First-principles data

With AM05, we obtain for Mg2SiTe2Se2 (Fmm2) (remark: doubtful: it includes the strain energy of another functional's geometry) a ΔH_mix relative to Mg2SiSe4 (I-42m) and Mg2SiTe4 (I-42m) of 7.581 meV/atom.